compound; space group; system; theory; result
orthorhombic TlIn2Br3; Cmcm, #63; -; optB86b-vdW; magnetization M 0.0 μB/atom
tetragonal Zn2SnGeAs4; I-4, #82; start: r²SCAN; G₀W₀@r2SCAN; "smallest vertical quasi-particle gap at the G₀W₀ level with an r²SCAN reference 0.82 eV; difference between the direct and fundamental band gaps (G0W0 from r2SCAN) 0.00 eV"
tetragonal CaNiOsSi2; I-4m2, #119; -; r2SCAN+rVV10; "ρ 7.22 g/cm³; energy relative to competing phases -29 meV/atom; cohesive energy 5.71 eV/atom; D(E_F) 0.30 per eV per atom"
trigonal NaZn2ScS4; P3m1, #156; -; r2SCAN; E_form -1.5 eV/atom
stibioclaudetite (SbAsO3); P21/c, #14; -; r2SCAN+D4; "closest approach in energy of the top valence band to the next lower band around the VBM 0.00 eV; minimum eigenvalue of the hole effective-mass tensor 2.12 m_0; maximum eigenvalue of the hole effective-mass tensor 7.91 m_0; vertical energy spacing from the valence band edge to the next band below 0.24 eV; mean valence-band hole mass parallel to the layers 4.83 m_0; energy separation between the CBM and the opposite-spin conduction band edge 0.00 eV"
orthorhombic Na2SrCdSb2; Pmc21, #26; -; r2SCAN; "ρ 4.58 g/cm³; energy relative to competing phases -32 meV/atom; cohesive energy 2.46 eV/atom"
Ba2GaTaO6; Fm-3m; temperature: 300; self-consistent phonons (a learned potential corrected by r2SCAN, on DFT's structure as the potential relaxed it when warm); "static frequency of the softest supercell mode at 300 K from SCPH with an r2SCAN-corrected MLIP 69 1/cm; lowest static phonon frequency among unit-cell-doubling modes at 300 K from SCPH using an r²SCAN-corrected interatomic potential 85 1/cm; static frequency of the lowest Γ-point optical phonon at 300 K from SCPH with an r2SCAN-corrected potential 130 1/cm; SCPH anharmonicity parameter σ at T = 300 K with an interatomic potential corrected to the r2SCAN level 0.21; SCPH volume V at T = 300 K with an interatomic potential corrected to the r2SCAN level 13.24 Å3/atom; vibrational free energy at 300 K from SCPH with an r2SCAN-corrected potential 25.6 meV/atom"
KBi(CO3)2; C2/c; -; r2SCAN; "ρ 4.31 g/cm³; energy relative to competing phases -26 meV/atom; cohesive energy 5.14 eV/atom"
perovskite CaMoO3; -; wavelength: 633, thickness: 10; PBEsol; "reflectance contrast between polarisations at 633 nm 9 points; average C_abs/V of a small sphere in water (λ = 400–700 nm) 28.4 μm² per μm³; average C_abs/V of a small sphere in water (λ = 700–1350 nm) 19.8 μm² per μm³; mean interband contribution to Im ε between 800 and 2500 nm 8.6"
tetragonal SrHgCl; P4/nmm, #129; -; r2SCAN+rVV10; "ρ 6.52 g/cm³; energy relative to competing phases 160 meV/atom; cohesive energy 2.92 eV/atom; D(E_F) 0.33 per eV per atom"
orthorhombic K2CuSb; Cmcm, #63; -; r2SCAN+rVV10; "ρ 3.45 g/cm³; energy relative to competing phases 30 meV/atom; cohesive energy 2.58 eV/atom"
tetragonal LaMg2Zn2; I4/mmm, #139; -; PBEsol; "ρ 4.74 g/cm³; D(E_F) 0.96 per eV per atom"